{"compound": "BaMg6Ga2", "space_group": "P4/mmm", "method": "r²SCAN", "L* (CIELAB colour)": 87, "colour parameter a*": -1, "CIE b*": 0.00, "C* (CIELAB color)": 1}
{"compound": "Sn2InAg", "space_group": "No. 160", "method": "r²SCAN", "L* (CIELAB colour)": 88, "colour parameter a*": 2, "CIE b*": 1, "C* (CIELAB color)": 2}
{"compound": "Cu4La3Ca", "space_group": "No. 123", "method": "r²SCAN", "L* (CIELAB colour)": 76, "colour parameter a*": -6, "CIE b*": -1, "C* (CIELAB color)": 6}
{"compound": "CaPt2Sn2", "space_group": "P4/nmm", "method": "r²SCAN", "L* (CIELAB colour)": 83, "colour parameter a*": -3, "CIE b*": 15, "C* (CIELAB color)": 15}